Relaxed structures from a DFT study of interstitial Zn in SiC (P63mc)

They can include metastable forms and reference structures, such as a clean host or a free molecule. Learned potentials proposed many of the starting structures, and made any amorphous part.

A periodic cell (C48Si48Zn, charge +2), relaxed in r2SCAN with forces of up to 0.15 eV/Å left:
97
Lattice="0 0 10.0772 9.2335 5.3309 0 0 10.6619 0" pbc="T T T"
Si 3.082 5.329 0.007
Si 6.156 5.334 0.007
Si 4.615 7.994 0.007
Si 6.157 10.665 0.007
Si 9.231 10.66 0.007
Si 7.698 13.325 0.007
C 1.539 2.665 1.893
C 4.691 2.708 1.86
C 3.083 5.317 1.897
C 6.164 5.341 1.897
C 9.232 5.329 1.893
C 1.539 7.911 1.861
C 4.602 7.998 1.897
C 7.621 8.038 1.861
C 9.228 10.648 1.897
C 3.078 10.662 1.894
C 6.146 10.672 1.897
C 7.708 13.329 1.897
Si 3.2 1.847 2.421
Si 9.11 7.176 2.421
Si 1.536 9.632 2.421
Si 1.538 4.45 2.53
Si 7.685 4.437 2.53
Si 4.631 4.465 2.529
Si 3.089 7.082 2.529
Si 6.126 7.109 2.529
Si 4.623 9.768 2.53
Si 7.678 9.796 2.529
Si 6.183 12.439 2.529
Si 9.22 12.413 2.529
Zn 1.54 0.888 3.626
C 3.111 1.796 4.439
C 4.614 4.444 4.42
C 7.666 4.425 4.424
C 1.539 4.474 4.424
C 3.081 7.109 4.42
C 6.155 7.104 4.42
C 9.201 7.125 4.439
C 1.538 9.736 4.439
C 4.645 9.757 4.424
C 7.697 9.774 4.419
C 6.156 12.435 4.42
C 9.231 12.439 4.42
Si 4.65 2.684 5.062
Si 1.54 2.775 5.135
Si 3.089 5.341 5.055
Si 6.142 5.334 5.055
Si 1.539 7.959 5.061
Si 4.621 7.982 5.055
Si 7.663 8.014 5.061
Si 3.174 10.607 5.135
Si 6.17 10.665 5.055
Si 9.224 10.671 5.055
Si 7.691 13.313 5.055
Si 9.138 15.937 5.135
C 4.621 2.667 6.94
C 3.082 5.33 6.936
C 6.155 5.333 6.936
C 1.54 7.992 6.939
C 4.616 7.993 6.936
C 7.692 7.998 6.939
C 6.158 10.664 6.936
C 9.231 10.661 6.936
C 7.697 13.324 6.936
C 1.54 2.673 6.975
C 9.227 5.326 6.975
C 3.086 10.657 6.975
Si 3.093 3.564 7.58
Si 6.166 3.559 7.565
Si 1.54 6.208 7.565
Si 4.618 6.219 7.572
Si 7.68 6.226 7.58
Si -0.001 8.867 7.58
Si 3.081 8.867 7.58
Si 6.148 8.89 7.565
Si 9.221 8.895 7.58
Si 1.54 11.55 7.579
Si 4.634 11.557 7.58
Si 7.696 11.55 7.572
C 1.541 0.889 9.464
C 3.087 3.554 9.467
C 6.173 3.563 9.452
C 1.541 6.202 9.452
C 4.619 6.22 9.465
C 7.693 6.226 9.467
C 0.006 8.879 9.467
C 3.076 8.879 9.467
C 6.142 8.894 9.452
C 9.229 8.885 9.467
C 4.622 11.557 9.467
C 7.697 11.551 9.465
Si 1.54 2.668 10.065
Si 4.641 2.679 10.052
Si 9.231 5.329 10.064
Si 1.54 7.97 10.052
Si 7.673 8.01 10.052
Si 3.081 10.66 10.065

A periodic cell (C48Si48Zn), relaxed in r2SCAN with forces of up to 0.32 eV/Å left:
97
Lattice="0 0 10.0772 9.2335 5.3309 0 0 10.6619 0" pbc="T T T"
Si 0.005 5.325 0.016
Si 3.082 5.328 0.017
Si 6.165 5.334 0.017
Si 4.615 8.004 0.017
Si 6.154 10.666 0.017
Si 7.703 13.332 0.017
C 1.54 2.716 1.851
C 3.088 5.334 1.901
C 6.149 5.339 1.901
C 1.544 7.952 1.875
C 4.618 7.985 1.901
C 7.658 8.022 1.876
C 3.122 10.635 1.853
C 6.165 10.667 1.901
C 9.226 10.666 1.9
C 4.65 13.345 1.872
C 7.7 13.315 1.901
C 9.189 15.965 1.851
Si 3.124 1.804 2.439
Si 9.182 7.131 2.432
Si 1.533 9.716 2.434
Si 1.54 4.459 2.496
Si 4.615 4.453 2.523
Si 3.088 7.096 2.523
Si 6.142 7.105 2.526
Si 4.633 9.763 2.495
Si 7.689 9.786 2.524
Si 6.165 12.431 2.522
Si 9.225 12.429 2.526
Si 7.68 15.094 2.498
Zn 1.537 0.887 3.724
C 4.612 4.442 4.419
C 7.66 4.422 4.413
C 1.537 4.478 4.411
C 3.079 7.108 4.419
C 6.152 7.102 4.42
C 4.646 9.754 4.41
C 7.695 9.773 4.419
C 6.153 12.435 4.419
C 9.227 12.438 4.42
C 3.129 1.807 4.457
C 9.173 7.137 4.454
C 1.534 9.706 4.454
Si 3.087 5.34 5.046
Si 6.14 5.333 5.047
Si 4.619 7.982 5.046
Si 6.169 10.664 5.046
Si 9.223 10.67 5.046
Si 7.688 13.312 5.047
Si 4.649 2.684 5.067
Si 1.536 2.78 5.132
Si 9.13 5.271 5.131
Si 1.536 7.952 5.067
Si 7.656 8.015 5.067
Si 3.176 10.601 5.132
C 4.626 2.671 6.945
C 3.08 5.331 6.931
C 6.154 5.332 6.934
C 1.536 7.978 6.944
C 4.612 7.994 6.931
C 7.678 8.002 6.945
C 6.157 10.663 6.931
C 9.23 10.659 6.932
C 7.694 13.324 6.934
C 1.537 2.68 6.971
C 9.222 5.324 6.971
C 3.09 10.652 6.971
Si 3.098 3.564 7.581
Si 6.168 3.561 7.577
Si 1.539 6.205 7.575
Si 4.618 6.221 7.574
Si 7.676 6.231 7.582
Si 0.002 8.862 7.582
Si 3.076 8.862 7.581
Si 6.144 8.891 7.575
Si 9.214 8.894 7.581
Si 7.697 11.549 7.574
Si 1.542 11.551 7.575
Si 4.636 11.561 7.58
C 3.102 3.561 9.456
C 1.545 6.205 9.46
C 4.624 6.223 9.465
C 7.69 6.237 9.459
C 0.013 8.871 9.459
C 3.077 8.871 9.456
C 6.148 8.896 9.46
C 9.222 8.89 9.457
C 1.546 11.553 9.457
C 4.635 11.566 9.455
C 7.701 11.553 9.465
C 6.178 14.227 9.46
Si 1.541 2.69 10.064
Si 9.219 5.322 10.067
Si 1.545 7.976 10.07
Si 7.681 8.01 10.07
Si 3.102 10.65 10.064
Si 4.64 13.339 10.068
